Calculated properties

Calculations on InTe2 (space group P-3m1) with r2SCAN+rVV10 yield a ΔH_f of -0.24 eV atom⁻¹. With DFT (r2SCAN), we obtain for GaAgMg2 (space group Fm-3m, cubic) a ΔH_f of -0.15 eV atom⁻¹. Calculations on sodium yttrium chloride (space group R-3, rhombohedral) with r2SCAN+rVV10 yield a ΔH_f of -2.36 eV atom⁻¹. With DFT (r2SCAN), we obtain for GaCa2SbO6 (space group P2_1/c, monoclinic) a ΔH_f of -2.49 eV atom⁻¹. With DFT (r2SCAN), we obtain for CsB3O5 (space group P212121) a ΔH_f of -2.59 eV atom⁻¹. With DFT (PBE), we obtain for Ag6PdNa (space group Fm-3m, cubic) a ΔH_f of -0.04 eV atom⁻¹. With r2SCAN+rVV10, we obtain for P4O7S (space group P2_1/m, monoclinic) a ΔH_f of -1.73 eV atom⁻¹. Calculations on CsLi2Cl3 (space group Cmcm) with r2SCAN+rVV10 yield a ΔH_f of -2.18 eV atom⁻¹. With r2SCAN+rVV10, we obtain for BiInBa (space group P-3m1, trigonal) a ΔH_f of -0.76 eV atom⁻¹. Calculations on PdHfAs (space group P-62m, hexagonal) with DFT (r2SCAN) yield a ΔH_f of -0.83 eV atom⁻¹. With r2SCAN+rVV10, we obtain for AgLiO (space group I4/mmm, tetragonal) a ΔH_f of -1.12 eV atom⁻¹. With DFT (r2SCAN), we obtain for CoLiAs (space group P-62m, hexagonal) a ΔH_f of -0.37 eV atom⁻¹.